Simulation summary

m-HfO2, Ba–Ta complex (Ba_Hf–Ta_Hf), lowest-energy configuration for each charge state by DD-r2SCAN (remark: not checked against measurements) => lowest principal value of the force dipole tensor at defect charge q = -1, Fermi level at the top of the valence band (positive when it dilates the crystal) 13.5 eV, intermediate principal component of the defect elastic dipole in charge state -1, Fermi energy at the valence-band maximum, positive for a defect that expands the host 23.3 eV, largest principal value of the elastic dipole tensor in charge state -1 with the Fermi level at the VBM (positive for lattice expansion) 33.6 eV
m-ZrO2, N–Nb complex (N_O–Nb_Zr), lowest-energy configuration for each charge state by r2SCAN (remark: the pair may not be bound; the supercell may bias an open shell's anisotropy; not checked against measurements) => lowest principal value of the force dipole tensor at defect charge q = -2, Fermi level at the top of the valence band (positive when it dilates the crystal) 1.3 eV, intermediate principal component of the defect elastic dipole in charge state -2, Fermi energy at the valence-band maximum, positive for a defect that expands the host 1.5 eV, largest principal value of the elastic dipole tensor in charge state -2 with the Fermi level at the VBM (positive for lattice expansion) 11.1 eV
4H-SiC (P63mc), C–Sc complex (C_Si–Sc_Si), lowest-energy configuration for each charge state by DD-r2SCAN (remark: not checked against measurements) => lowest principal value of the force dipole tensor at defect charge q = -1, Fermi level at the top of the valence band (positive when it dilates the crystal) -3.1 eV, intermediate principal component of the defect elastic dipole in charge state -1, Fermi energy at the valence-band maximum, positive for a defect that expands the host -1.6 eV, largest principal value of the elastic dipole tensor in charge state -1 with the Fermi level at the VBM (positive for lattice expansion) 4.3 eV
wurtzite AlN (P63mc), Sc on Al's site next to interstitial H, in its lowest form at each charge by r2SCAN (remark: not checked against measurements) => lowest principal value of the force dipole tensor at defect charge q = +1, Fermi level at the top of the valence band (positive when it dilates the crystal) 9.2 eV, intermediate principal component of the defect elastic dipole in charge state +1, Fermi energy at the valence-band maximum, positive for a defect that expands the host 10.4 eV, largest principal value of the elastic dipole tensor in charge state +1 with the Fermi level at the VBM (positive for lattice expansion) 15.1 eV